* Ru (0001), bare, reaction [C2H3O2]* + CoCp2 → C5H5* + [C2H3O2]Co(C5H5)* (CoCp2 = bis(cyclopentadienyl)cobalt) at a full inhibitor layer of acetic acid (bound by AcOH → C2H3O2* + ½ H2; 7.6 per nm²), slab cell with a surface area of 1.57 nm²: optB88-vdW//r2SCAN+rVV10 (remark: not checked against measurements; from a constrained structure, not a true saddle) transition-state energy (relative to the separated reactants) 4.94 eV, activation barrier (from the adsorbed state) 5.39 eV
* Cu (111), bare, reaction HfCpCl3 → Hf(C5H5)Cl2* + Cl* (HfCpCl3 = trichloro(cyclopentadienyl)hafnium) at a full inhibitor layer of acetic acid (bound by AcOH → C2H3O2* + ½ H2; 6.7 per nm²), slab cell with a surface area of 1.48 nm²: optB88-vdW//r2SCAN+rVV10 (remark: not checked against measurements; an unconfirmed saddle; the inhibitors move aside, over an unknown barrier) transition-state energy (relative to the separated reactants) 0.36 eV, activation barrier (from the adsorbed state) 0.91 eV, shift of the transition-state energy by the inhibitor (inhibited less uninhibited surface, each at its best site) 1.00 eV
* W (110), bare, reaction Ta(NtBu)(NMe2)3 → Ta(NtBu)(NMe2)2* + NMe2* (Ta(NtBu)(NMe2)3 = (tert-butylimido)tris(dimethylamido)tantalum) at a full inhibitor layer of butanethiol (bound by BuSH → C4H9S* + ½ H2; 6.1 per nm²), A = 1.48 nm², P = 10 Pa: transition-state theory on r2SCAN+rVV10 (remark: not checked against measurements; from a constrained structure, not a true saddle; the final products' energy is unknown; with estimated vibrations) log10 of the net rate per site in s⁻¹, ignoring competing reactions (150 °C) -106.8, log10 of the net rate per site in s⁻¹, ignoring competing reactions (250 °C) -87.7, log10 of the net rate per site in s⁻¹, ignoring competing reactions (350 °C) -74.7
* amorphous HfO2 with 6.7 OH per nm², H2O adsorbed on a full inhibitor layer of butanoic acid (bound by nPrCOOH + OH* → C4H7O2* + H2O; 5.0 per nm²), 1.19 nm² cell: r2SCAN+rVV10 (remark: one patch of a glass that a learned potential made) shortest distance from the molecule's O to the surface's Hf 2.37 Å, shortest distance from the molecule's H to the surface's O 1.83 Å, net Bader charge of the adsorbed molecule 0.01 e
* amorphous Al2O3 with 7.2 OH per nm², reaction WOCl4 → WOCl3* + Cl* at a full inhibitor layer of aniline (bound by aniline + OH* → C6H6N* + H2O; 4.5 per nm²), less one molecule per cell,, 1.11 nm² cell: HSE06-D3(BJ)//r2SCAN+rVV10 (remark: not checked against measurements; from a constrained structure, not a true saddle; one patch of a glass that a learned potential made; the slab has a lower form) transition-state energy (relative to the separated reactants) 1.15 eV, shift of the transition-state energy by the inhibitor (inhibited less uninhibited surface, each at its best site) 2.50 eV
* clean (100)-oriented TiN surface, reaction [C2H5S]* + Ru(tmm)(CO)3 → [C2H5S]Ru(tmm)(CO)2* + CO (Ru(tmm)(CO)3 = tricarbonyl(trimethylenemethane)ruthenium) at a full inhibitor layer of diethyl disulfide (bound by Et2S2 → 2 C2H5S*; 2.8 per nm²), less one molecule per cell,, A = 1.78 nm², P = 10 Pa: transition-state theory on rev-vdW-DF2//r2SCAN+rVV10 (remark: not checked against measurements; a higher saddle may lie on the way; from a constrained structure, not a true saddle; other bonds change too; with estimated vibrations) log10 of the reverse rate constant in s⁻¹ (250 °C) -3.0
* clean c-TaN(100), distorted, tris(acetylacetonato)ruthenium adsorbed, slab cell with a surface area of 1.54 nm²: transition-state theory on r2SCAN+rVV10 (remark: not checked against measurements; a structure isn't fully relaxed; crowded by its periodic images; the adsorbed molecule has a nearly broken bond; the ideal slab's distortion is peculiar to this cell) Arrhenius activation energy of molecular desorption (250 °C) 7.08 eV, log10 of the prefactor of molecular desorption in s⁻¹ (250 °C) 25.2, log10 of the rate constant of molecular desorption in s⁻¹ (150 °C) -59.2, log10 of the rate constant of molecular desorption in s⁻¹ (250 °C) -43.0, log10 of the rate constant of molecular desorption in s⁻¹ (350 °C) -32.1, log10 of the rate constant of molecular desorption in s⁻¹ (450 °C) -24.2
* bare NiSi(010), in the setting Pnma, whose b is the shortest axis, reaction C4H9S* → C4H9* + S* at a full inhibitor layer of butanethiol (bound by BuSH → C4H9S* + H*; 4.4 per nm²), 1.13 nm² cell: transition-state theory on r2SCAN+rVV10 (remark: this method missed its lab check on layers' densities and losses; a lower path may exist; the slab has a lower form; with estimated vibrations) Arrhenius activation energy of the forward reaction (250 °C) 0.48 eV, log10 of the prefactor of the forward reaction in s⁻¹ (250 °C) 13.5, log10 of the rate constant of the forward reaction in s⁻¹ (250 °C) 8.9, log10 of the forward rate per site in s⁻¹, ignoring the reverse reaction (250 °C) 8.9
* OH/NH-covered β-Si₃N₄(0001), with 6.0 OH nm⁻² and 6.0 NH nm⁻², reaction O-H* + MoCl5 → O-MoCl4* + HCl at a full inhibitor layer of bis(dimethylamino)dimethylsilane (bound by SiMe2(NMe2)2 + H* → SiC4H12N* + C2H7N; 2.0 per nm²), A = 1.50 nm², P = 10 Pa: transition-state theory on optB88-vdW//r2SCAN+rVV10 (remark: not checked against measurements; the slab has a lower form; with estimated vibrations) log10 of the net rate per site in s⁻¹, ignoring competing reactions (250 °C) -16.2, log10 of the net rate per site in s⁻¹, ignoring competing reactions (400 °C) -12.7, log10 of the net rate per site in s⁻¹, ignoring competing reactions (550 °C) -10.5
* hydroxylated rutile SnO2(110), with 4.7 terminal OH and 4.7 bridging OH per nm², reaction O-H* + Ru(dmbd)(CO)3 → O-Ru(CO)3(dmbd·H)* (Ru(dmbd)(CO)3 = tricarbonyl(2,3-dimethylbutadiene)ruthenium), 1.29 nm² cell: HSE06-D3(BJ)//r2SCAN+rVV10 (remark: not checked against measurements; other bonds change too; sensitive to the slab's thickness) reaction energy (from the separated reactants to the adsorbed products) -0.33 eV
* Ru(0001) surface covered by disordered RuO₂ with 3.8 OH/nm² (Ru native-oxide model), H2 adsorbed on a full inhibitor layer of acetylacetone (enol) (bound by Hacac + OH* → C5H7O2* + H2O; 2.5 per nm²), A = 1.57 nm², P = 10 Pa: transition-state theory on optB88-vdW//r2SCAN+rVV10 (remark: r2SCAN+rVV10 missed its lab check on layers' densities and losses; its electronic state is in doubt; may be too slow, as its settled product isn't used; one patch of a glass that a learned potential made) log10 of the equilibrium fractional coverage by the intact molecule, ignoring reactions (250 °C) -7.2
* methyl-terminated amorphous SiO₂ with residual OH (2.8 Si-CH₃ and 1.4 OH per nm²), a model of SiOCH, reaction Ru(tmm)(CO)3 → Ru(tmm)(CO)2* + CO (Ru(tmm)(CO)3 = tricarbonyl(trimethylenemethane)ruthenium) at a full inhibitor layer of (tert-butyl)(dimethylamino)dimethylsilane (bound by SiMe2(tBu)(NMe2) + H* → SiC6H15* + C2H7N; 0.7 per nm²), slab cell with a surface area of 1.45 nm²: ωB97M-V//r2SCAN+rVV10 (remark: not checked against measurements; a spectator ligand has slipped on or left its metal; from a constrained structure, not a true saddle; one patch of a glass that a learned potential made; the constraint may raise the top; the slab may have a lower form; the true top may be higher) transition-state energy (relative to the separated reactants) 1.52 eV, activation barrier (from the adsorbed state) 2.14 eV, shift of the transition-state energy by the inhibitor (inhibited less uninhibited surface, each at its best site) 0.40 eV
* bare TiSi₂(001) in the C54 phase, reaction Hf(MeCp)2Me(OMe) → C14H19HfO* + H* (by C-H scission; Hf(MeCp)2Me(OMe) = methoxo(methyl)bis(methylcyclopentadienyl)hafnium), slab cell with a surface area of 1.57 nm²: optB88-vdW//r2SCAN+rVV10 (remark: r2SCAN+rVV10 missed its lab check on barriers; the saddle may be that of another motion; the slab has a lower form) transition-state energy (relative to the separated reactants) -1.57 eV, largest barrier from a minimum on the path itself 0.73 eV
* Mo (110), bare, reaction Mo(MeCp)(CO)2(NO) → O* + C8H7MoNO2* (Mo(MeCp)(CO)2(NO) = dicarbonyl(methylcyclopentadienyl)(nitrosyl)molybdenum) at a full inhibitor layer of aniline (bound by aniline → C6H6N* + ½ H2; 2.6 per nm²), slab cell with a surface area of 1.54 nm²: r2SCAN+rVV10 (remark: not checked against measurements; a spectator ligand has slipped on or left its metal; other bonds change too; the inhibitors move aside, over an unknown barrier) reaction energy (from the separated reactants to the adsorbed products) -1.69 eV
* hydroxylated wz-ZnO(0001) slab with a bridging OH surface density of 5.6 nm⁻², reaction O-[C3H9Si]* + MoO2Cl2 → O-MoOCl2(O[C3H9Si])* at a full inhibitor layer of (dimethylamino)trimethylsilane (bound by SiMe3(NMe2) + H* → SiC3H9* + C2H7N; 2.8 per nm²), less one molecule per cell,, slab cell with a surface area of 1.44 nm²: r2SCAN+rVV10 (remark: an unconfirmed saddle; other bonds change too; the polar slab has an unscreened field) Bader charge of the reacting Si atom at the transition state 3.00 e, Bader charge of the reacting Mo atom at the transition state 2.60 e
* Cu native-oxide surrogate, Cu₂O(100) with 5.6 bridging OH per square nanometer, reaction O-H* + HfCl4 → O-HfCl3* + HCl at a full inhibitor layer of 3-hexyne (bound by hexyne + H* → C6H11*; 2.8 per nm²), slab cell with a surface area of 1.43 nm²: HSE06-D3(BJ)//r2SCAN+rVV10 (remark: not checked against measurements) reaction energy (from the separated reactants to the separated products) -0.83 eV
* wurtzite CoO(0001) with 5.7 bridging OH per nm² (a model of cobalt's native oxide), reaction Ru(EtCp)2 → C14H17Ru* + H* (by C-H scission, and then H2O leaves to the gas; Ru(EtCp)2 = bis(ethylcyclopentadienyl)ruthenium) at a full inhibitor layer of (dimethylamino)trimethylsilane (bound by SiMe3(NMe2) + H* → SiC3H9* + C2H7N; 2.8 per nm²), less one molecule per cell,, 1.40 nm² cell, gas at 10 Pa: transition-state theory on rev-vdW-DF2//r2SCAN+rVV10 (remark: not checked against measurements; this method nearly closes the oxide's gap; with estimated vibrations) log10 of the net rate per site in s⁻¹, ignoring competing reactions (150 °C) -2.0, log10 of the net rate per site in s⁻¹, ignoring competing reactions (250 °C) -1.9, log10 of the net rate per site in s⁻¹, ignoring competing reactions (350 °C) -1.9